Calculated properties

| crystal | case | method | remark | result |
|---|---|---|---|---|
| InGaZnO₄ with an amorphous structure | O atom (bonded to 2 Ga and 1 Zn; 2.72 Å from the defect) at an O vacancy (charge 0; the missing O was bonded to 1 In, 2 Ga and 1 Zn; nearest metals Ga at 1.5 Å, Ga at 1.7 Å, Zn at 2.2 Å, In at 2.4 Å and Ga at 3.5 Å) | r2SCAN | not checked against measurements; a learned potential made the glass; with the core hole its sign may differ | initial-state O 1s binding-energy shift (relative to its element's mean in the defect-free film) -0.11 eV; initial-state O 1s binding-energy shift (relative to the same atom without the defect) 0.31 eV |
| α-cristobalite SiO₂(101) slab bearing 4.9 single silanols (≡Si-OH) per square nanometer of surface | band of the umbrella of CH3 bonded to N (2 modes per cell) at the reacting site after the step O-H* + Mo(NtBu)2(NMe2)2 → O-Mo(NtBu)2(NMe2)* + HNMe2, 1.6 nm² surface cell | r2SCAN+rVV10 | such values missed their lab check in r2SCAN+rVV10; the product may have lower forms | harmonic wavenumber (intensity-weighted mean) 1441 cm-1; harmonic wavenumber with D in place of H 1100 cm-1 |